Calculated properties

Calculations on a Ga vacancy near the interface of Al2O3 on Ga-terminated GaAs(001) (6.1 Å into the GaAs from interface 1, the upper cation-terminated (001) face of GaAs against Al2O3, at a site bonded to 4 As) with TASK (remark: one site in one model; the defect moves or rebonds away from this site; not converged with the cell's size; the same calculation in HSE06 missed its lab check) yield an E(+1/-2) − E_V, with E_V of GaAs of 0.32 eV.